Calculated properties

compound; symmetry; theory; remark; hole mass (harmonic mean over directions) [m_e]
monoclinic Cu2LiS3SeTa; C2; r²SCAN; doubtful; 0.951